First-principles data

* Fe2PtNi [I-4m2], (100) surface, 5.5 Å film: PBEsol DOS within ~0.2 eV of E<sub>F</sub> 1.075 states/eV per atom, spin polarization P close to the Fermi level -61.90 %, maximum local spin moment 3.025 μB